Calculated properties

LAK on r2SCAN geometries run on reduced-density amorphous InGaZnO₄ (ρ = 4.75 g cm⁻³), Ga atom (bonded to 4 O at 1.81 to 1.92 Å), defect-free, quenched sample 7 (remark: such values missed their lab check; a learned potential made the glass) finished: quadrupole coupling C_Q of ⁷¹Ga = -20.1 MHz